DFT results

compound & symmetry & case & theory & net spin magnetization summed over all Fe sites [electrons] & net spin magnetization summed over all Ga sites [electrons] & net spin magnetization summed over all Li sites [electrons] & net spin magnetization summed over all N sites [electrons] \\
\hline
wurtzite GaN & P63mc & Fe on Ga's site next to interstitial Li, charge +1, spin 5/2, about Cs symmetry & r²SCAN on HSE06 geometries & 4.00 & 0.12 & 0.01 & 0.87 \\